First-principles data

Cs2CdI2Cl2 (I4/mmm), gap: HSE06, wavelength: 589, thickness: 500 by r2SCAN+rVV10 with independent particles and HSE06's gap, at long wavelengths → independent-particle refractive index in the long-wavelength limit 1.85, long-wavelength birefringence in the independent-particle approximation 0.081
LiVO₃ (R3c, #161), gap: own, wavelength: 589, thickness: 500 by r2SCAN with independent particles and r2SCAN's gap, at long wavelengths → independent-particle refractive index in the long-wavelength limit 2.56, long-wavelength birefringence in the independent-particle approximation 0.388
Cs₂NaSb (P6₃/mmc, #194), gap: own, wavelength: 589, thickness: 500 by r2SCAN with independent particles and r2SCAN's gap, at long wavelengths → independent-particle refractive index in the long-wavelength limit 2.64, long-wavelength birefringence in the independent-particle approximation 0.103
KSiBO₄ (Pna2₁, #33), gap: HSE06, wavelength: 589, thickness: 500 by r2SCAN with independent particles and HSE06's gap, at long wavelengths → independent-particle refractive index in the long-wavelength limit 1.57, long-wavelength birefringence in the independent-particle approximation 0.010
ZnC₄O₄ (I-4, #82), gap: HSE06, wavelength: 589, thickness: 500 by r2SCAN with independent particles and HSE06's gap, at long wavelengths → independent-particle refractive index in the long-wavelength limit 1.87, long-wavelength birefringence in the independent-particle approximation 0.542
KVMoO₆ (Cc, #9), gap: HSE06, wavelength: 589, thickness: 500 by r2SCAN with independent particles and HSE06's gap, at long wavelengths → independent-particle refractive index in the long-wavelength limit 2.16, long-wavelength birefringence in the independent-particle approximation 0.191
AsSeI (Pmn2₁, #31), gap: own, wavelength: 589, thickness: 500 by r2SCAN with independent particles and r2SCAN's gap, at long wavelengths → independent-particle refractive index in the long-wavelength limit 3.57, long-wavelength birefringence in the independent-particle approximation 0.421
Li3LaSbAs (P2/m), gap: G0W0, wavelength: 1064, thickness: 500 by r2SCAN with independent particles and G0W0's gap, at long wavelengths → independent-particle refractive index in the long-wavelength limit 3.37, long-wavelength birefringence in the independent-particle approximation 0.071
GaSbO4 (Cmmm), gap: HSE06, wavelength: 589, thickness: 500 by r2SCAN with independent particles and HSE06's gap, at long wavelengths → independent-particle refractive index in the long-wavelength limit 1.94, long-wavelength birefringence in the independent-particle approximation 0.091
K₂AgPS₄ (I-4, #82), gap: HSE06, wavelength: 1064, thickness: 500 by r2SCAN with independent particles and HSE06's gap, at long wavelengths → independent-particle refractive index in the long-wavelength limit 2.08, long-wavelength birefringence in the independent-particle approximation 0.104
Li2Br3O2(ClO2) (P1), gap: HSE06, wavelength: 589, thickness: 500 by r2SCAN+rVV10 with independent particles and HSE06's gap, at long wavelengths → independent-particle refractive index in the long-wavelength limit 1.85, long-wavelength birefringence in the independent-particle approximation 0.665
LiTaMoO₆ (P31c, #159), gap: G0W0, wavelength: 285, thickness: 500 by r2SCAN with independent particles and G0W0's gap, at long wavelengths → independent-particle refractive index in the long-wavelength limit 2.42, long-wavelength birefringence in the independent-particle approximation 0.001